First-principles data

BaCuIn2 in Cmcm, neutral vacant copper site (VCu), Cu-rich by DFT (r2SCAN) → defect formation enthalpy ΔHf 0.4 eV
hexagonal InGaO3, neutral vacant gallium site (VGa), Ga-rich by DFT (r2SCAN) → defect formation enthalpy ΔHf 9.8 eV
Ba2Cr3As2O2 in I4/mmm, neutral vacant arsenic site (VAs), As-rich by DFT (r2SCAN) → defect formation enthalpy ΔHf 2.9 eV
Mn2VF6 in P42/mnm, neutral V vacancy, V-rich by r2SCAN+U → defect formation enthalpy ΔHf 2.8 eV